Computed values

Task: estimate the HSE06 (partly with r2SCAN force constants) + T-matrix and Boltzmann transport result for W replacing In (W(In)) in indium gallium zinc oxide (ZnInGaO4) (R3m, no. 160) (ordered host, 1×10²⁰ defects per cm³ in charge state +3, excluding free-carrier scattering) (remark: the same calculation in r2SCAN missed its lab check on dopants that give free carriers; the defect's scattering is probably a little low; the change in the bonds probably reaches beyond the atoms calculated; the real, disordered material conducts heat much less well).
Answer: mean inverse phonon lifetime at 1 THz from defect-induced force-constant changes alone 2.4 ns⁻¹ and mean inverse phonon lifetime at 1.5 THz from defect-induced force-constant changes alone 53 ns⁻¹

Task: estimate the HSE06 ΔSCF on r2SCAN geometries result for an O atom (neighbours Ga at 1.78 Å (which has 5 O), Ga at 1.78 Å (4 O); 3.88 Å from the defect) at an O vacancy (charge 0; the missing O was bonded to 2 In and 2 Ga; nearest metals Ga at 1.0 Å, Ga at 2.2 Å, In at 2.2 Å, In at 2.8 Å and Ga at 3.2 Å) in amorphous In-Ga-O with In:Ga = 1:5 (remark: not checked against measurements; a learned potential made the glass).
Answer: core-electron binding energy shift ΔCEBE of O 1s from the O mean in the defect-free film -0.82 eV

Q: What does r2SCAN give for Mg replacing Si (Mg(Si)) in 4H-silicon carbide (4H, Q = -1, close to C_3v symmetry)?
A: The average Mg–C bond length (3 bonds of the defect Mg, 96-site supercell, single k-point) is 2.071 Å and the total magnetic moment (spin contribution) is 1 μB.

Task: estimate the HSE06 ΔSCF on r2SCAN+rVV10 geometries result for an O atom (bonded to C and Al, and to Si of the surface) of intact adsorbed AlMe2(OiPr) on fluorine-terminated (101) surface of α-cristobalite SiO2 with 4.9 F atoms/nm² (surface coverage 0.61 nm⁻²) (remark: not checked against measurements).
Answer: O 1s XPS chemical shift vs. the O atom bonded to C and Al in gas-phase dimethylaluminium isopropoxide (DMAI) 2.81 eV